Computed values

When a (0001) film of Fe2Co3 (about 8 Å thick ({111} on the underlying cubic axes), with Mn for the outermost Co) is calculated with WC, the electronic density of states near the Fermi level (within about 0.2 eV) is 1.115 states/eV per atom, the spin polarization ratio near the Fermi energy is -42.11 % and the largest local spin magnetic moment μ_spin is 3.804 Bohr magnetons. When cadmium replacing indium in orthorhombic Sc₃InO₂ (space group Pmmn) (substituted fraction x = 1/4) is calculated with r²SCAN, the unit-cell edge length a is 3.510 Å, the unit-cell edge length b is 10.63 Å, the cell parameter along the c axis is 5.760 Å, the mean distance between the dopant and its 6 nearest neighbours is 3.054 Å and the ΔV/V (per-atom volumes) is -0.552 %. We ran vdW-DF3-opt2 on indium replacing gold (4-fold site) in tetragonal Sr₂Au₃Al₄Sb (space group P4̄m2) (substituted fraction x = 1/12) (remark: doubtful: it includes the strain energy of another functional's geometry) and found that its substitution energy E_sub is 0.65 eV. When a (1 1 0)-oriented surface of tetragonal Ti₂Nb₂CN₃ (space group P4/mmm) (6.5 Å thick film) is calculated with HSE (remark: doubtful: it includes the strain energy of another functional's geometry), the surface energy per unit area is 1.42 J m⁻².